Simulation summary

bare TiO₂ anatase (101) surface, C atom (bonded to 3 H and In; one of 3 alike) of intact adsorbed InMe3, areal coverage of 0.86 per square nanometer by r²SCAN ΔSCF on r²SCAN+rVV10 geometries (remark: not checked against measurements) => C 1s CLS (ref.: C bonded to 3 H and In in InMe3 gas) -1.03 eV, initial-state C 1s binding energy shift vs. C bonded to 3 H and In in gas-phase InMe3 0.31 eV, ΔBE_FS(C 1s) vs. C bonded to 3 H and In in gas-phase In(CH3)3 -1.34 eV
isolated Mo atom on Rh(111) precovered with 1/4 monolayer of N by transition-state theory on RPBE with PBEsol's prefactor (remark: not checked against measurements; the added element's arrangement is assumed) => hopping rate per path in the easiest direction at 25 °C 5.1e-06 s⁻¹, hopping rate per path in the easiest direction at 100 °C 0.022 s⁻¹, hopping rate per path in the easiest direction at 250 °C 310 s⁻¹, hopping rate per path in the easiest direction at 400 °C 63000 s⁻¹
gas-phase oxidative addition Ru(acac)2(CO) + HI → RuH(acac)2I(CO), acac: acetylacetonate by ωB97M-V//ωB97X-D3(BJ) (remark: this method missed its lab check on activation energies) => enthalpy change at 298 K from the separated reactants to the singlet activated complex of step 2 of 2 20.3 kJ/mol
a 2-atom Pt cluster on bare RuAl(110), unreacted with the surface by PBEsol (remark: the same calculation in r2SCAN+rVV10 missed its lab check) => flat-lying to heaped or upright conversion energy 2.99 eV